First-principles data

Compound; Space group; Theory; Remark; net magnetic moment μ [Bohr magnetons per atom]
BiO3Tb; R-3; HSE06; 4f moments left out; 0.00